| Crystal | Space group | System | Method | Remark | Result |
|---|---|---|---|---|---|
| ZnO (space group P6_3mc) doped with 8.8×10²⁰ cm⁻³ of Si replacing 2.08% of the Zn atoms | - | periodically doped with neutral impurities, r2SCAN cell parameters from before doping, excluding SOC | LAK on r2SCAN geometries | not checked against measurements | Fermi level above the conduction band edge (undoped host with as many electrons in jellium) 1.442 eV |
| α-cristobalite SiO<sub>2</sub>(101) with 4.9 Q³ silanols/nm² | - | O atom (in a molecule with no bond to the surface; bonded to C; accepting 2 H bonds from O) of intact adsorbed acetic acid, adsorption density 0.61 nm⁻² | r2SCAN+rVV10 | - | bond length O-C 1.23 Å; shortest hydrogen-bond length from H to its acceptor (accepted from O) 1.66 Å; height above the adsorbate-free surface's top heavy atom 1.2 Å |
| F at an interstitial site in amorphous In-Zn oxide (In:Zn = 2:1 at. ratio) | - | site where it relaxes to a fluoride ion in the -1 charge state, F coordinated to two Zn (1.98, 1.98 Å) and one In (2.46 Å), Fermi level at the CBM, referenced to ½F<sub>2</sub> | HSE06 (relaxed in HSE06) | a learned potential made the glass; not checked against measurements; one site in one model | formation energy (charge -1) -2.68 eV |
| ligand-exchange equilibrium [TaO(OH)<sub>3</sub>(H<sub>2</sub>O)<sub>2</sub>] + CH<sub>4</sub>N<sub>2</sub>O ⇌ [Ta(CH<sub>4</sub>N<sub>2</sub>O)(OH)<sub>5</sub>] + H<sub>2</sub>O in water | - | ligand, in any protonation state: urea | r2SCAN-D4/SMD//B3LYP-D4 with no outer waters | not checked against measurements, and ωB97M-V/SMD's mean absolute error on binding constants is 8.1 log units | log10 of the equilibrium constant at 25 °C 2.6 |
| Pd(O<sub>2</sub>CH) + O<sub>2</sub>CH dissociation channel of the isolated Pd(O<sub>2</sub>CH)<sub>2</sub> molecule | - | - | PBE0-D3(BJ)//ωB97X-D3(BJ) | not checked against measurements | bond dissociation energy at 0 K 3.23 eV |
| Cu | Fm-3m, cubic | Mo impurity on the (111) surface, Mo adatom at an hcp hollow site on the terrace, unreconstructed vicinal (557) surface, A-type steps, terrace width 12.4 Å, one Mo per 7.6 Å of step length | DFT-PBEsol | - | height above the unrelaxed terrace 1.94 Å; shortest Mo-Cu distance 2.50 Å |
| gaseous CI | - | name: iodomethylidyne radical | ωB97X-D3(BJ) | - | Hirshfeld charge on the C atom -0.11 e; Hirshfeld charge on the I atom 0.11 e; Hirshfeld spin population on the C atom 0.84; Hirshfeld spin population on the I atom 0.15 |
| bare Mo(110) versus amorphous HfO2 with 6.7 OH per nm² | - | initial uptake of MoCl5 after the inhibitor (dimethylamino)trimethylsilane (100 Pa; a layer with a one-molecule gap in each cell wherever it stays), precursor at 10 Pa | transition-state theory on r2SCAN+rVV10 (no better than guessing on published processes) | this method missed its lab check on sticking probabilities; first steps on ideal surfaces, not a film's selectivity; one patch of a glass that a learned potential made; this approach missed its lab check on selectivity; uptake on Mo(110) may be too high | log10 of the uptake rate on Mo(110) over that on HfO2 (250 °C) 0.0 |
| rutile polymorph of TiO<sub>2</sub> | - | monodomain epitaxial (111) film, misfit strain -0.5%, C2/m symmetry, a ≤ b in the ideal rutile setting, at 0 K and constant strain | r2SCAN+rVV10 with PBEsol's Born charges and ε∞ | this method missed its lab check; functionals disagree over twofold along one direction; undoped rutile TiO2 comes out much too soft | lowest principal static permittivity 190; middle principal static permittivity 252; highest principal static permittivity 369 |
| vacuum-separated ZrO<sub>2</sub> (111) slab containing 3 cation layers and constructed from the monoclinic structure (space group P21/c) | - | surface loading of 4 H<sub>2</sub>O for every 49 Å² of each face | LDA on r2SCAN+rVV10 geometries | not checked against measurements | energy relative to the bulk monoclinic (P21/c) phase and free H2O at 0 K -265.1 meV per cation |
| amorphous InGaZnO4 of low density (5.24 g/cm³) | - | In atom (bonded to 5 O at 2.05 to 2.18 Å), defect-free, quenched sample 7 | DFT-r2SCAN | such values missed their lab check, which had only other elements; a learned potential made the glass | quadrupole coupling C_Q of ¹¹⁵In -197 MHz; field-gradient asymmetry η 0.64 |
| bare W(110) | - | reaction Mo(NtBu)2(NMe2)2 → Mo(NtBu)(NMe2)2* + NtBu* (Mo(NtBu)2(NMe2)2 = bis(tert-butylimido)bis(dimethylamido)molybdenum) at a full inhibitor layer of 3-hexyne (bound by hexyne → C6H9* + ½ H2; 3.4 per nm²), 1.48 nm² cell, gas at 10 Pa | transition-state theory on rev-vdW-DF2//r2SCAN+rVV10 | not checked against measurements; from a constrained structure, not a true saddle; its electronic state is in doubt; the final products' energy is unknown; with estimated vibrations | log10 of the net rate per site in s⁻¹, ignoring competing reactions (150 °C) -89.1; log10 of the net rate per site in s⁻¹, ignoring competing reactions (250 °C) -73.4; log10 of the net rate per site in s⁻¹, ignoring competing reactions (350 °C) -62.6 |
| bare monoclinic HfO2(001) | - | ordered monolayer of the thiol C10H5F17S (R-SH → RS* + H*, R = 1H,1H,2H,2H-perfluorodecyl, H* on a surface anion), 3.79 molecules per nm², 1 per cell | rev-vdW-DF2 | this kind of calculation missed its lab check | monolayer thickness (from the uncoated surface's top atom to the molecules', not counting H) 13.8 Å |
| Sr single atom on defective free-standing 1H-MoS<sub>2</sub> monolayer with one missing Mo atom | - | - | rev-vdW-DF2 on r2SCAN+rVV10 geometries | the same calculation in r2SCAN+rVV10 missed its lab check | binding energy (at its deepest site, against the free atom, positive if bound) 4.66 eV; energy relative to the free atom (at the transition state for passing through) -3.67 eV; energy relative to an adatom on the pristine sheet (at its deepest site) -3.48 eV; energy relative to an adatom on the pristine sheet (at the transition state for passing through) -2.48 eV |
| protolytic elimination of CH<sub>3</sub>CHCH<sub>2</sub> from Co(CH<sub>2</sub>CHCH<sub>2</sub>)(CO)<sub>3</sub> + N<sub>2</sub>H<sub>4</sub> to form Co(NH<sub>2</sub>NH)(CO)<sub>3</sub> in the gas phase | - | - | ωB97X-D3(BJ) | - | Co-N distance (new bond in the first product) 1.91 Å; Co-N Mayer bond order (new bond in the first product) 1.32; Hirshfeld charge on the Co in the first product -0.03 e; H-C distance (new bond in the second product) 1.10 Å; H-C Mayer bond order (new bond in the second product) 0.96 |
| tetragonal Hf<sub>0.5</sub>Zr<sub>0.5</sub>O<sub>2</sub> in P42/nmc with Y at 3.12% and Gd at 3.12% of the cation sites and O vacancies at 1.56% of the O sites for charge neutrality | - | zero pressure, one Hf<sub>15</sub>Zr<sub>15</sub>YGdO<sub>63</sub> SQS | DFT (LDA) | not checked against measurements | shortest edge of the pseudocubic cell 5.034 Å; middle edge of the pseudocubic cell 5.047 Å; longest edge of the pseudocubic cell 5.090 Å |